formula  symmetry  case  functional  result
monoclinic Bi2OSe2  C2/m, #12  -  HSE06  calculated minimum direct band gap 1.48 eV
monoclinic VAu5  C2/m, #12  -  r²SCAN  bulk modulus B 146 GPa
rhombohedral HgZnSeS  R3m, #160  (10-14) slab  r²SCAN  surface energy σ 0.38 J/m2
hexagonal Ti5CuSb3  P6_3/mcm, #193  (11-22) slab  r²SCAN  electron work function 3.96 eV
tetragonal KGa3  I-4m2, #119  -  r²SCAN  E_form -0.23 eV per atom
Y8CN3  R-3m  -  rev-vdW-DF2  E_form -1.01 eV per atom
orthorhombic Lu2Te3 (lutetium(III) telluride)  Fddd, #70  -  r²SCAN  modulus of rigidity (G) 25 GPa; Young modulus 62 GPa
Sr3Ga2O6  Cmce  -  r²SCAN  mass density 4.84 g/cm³; energy above the convex hull of competing phases 121 meV/atom; energy of cohesion 5.07 eV per atom
orthorhombic strontium zirconium oxide  Pnma, #62  -  r²SCAN  r2SCAN λ_ep at 0.05 e⁻/atom doping 0.311; r2SCAN logarithmically averaged phonon energy ħω_log with 0.05 added electrons per atom 25.2 meV; anisotropic T_c at a doping of 0.05 electrons per atom (r2SCAN) 0.2 K; SC transition temperature (r2SCAN, electron-doped, 0.05 e⁻/atom) 0.2 K
orthorhombic BaTa8O14  Pbam, #55  -  HSE06  calculated minimum direct band gap 1.07 eV
tetragonal CaCu9Cd2  P4/mbm, #127  -  r²SCAN  modulus of rigidity (G) 41 GPa; Young modulus 109 GPa
Sr2P  R-3m  -  r²SCAN  modulus of rigidity (G) 10 GPa; Young modulus 25 GPa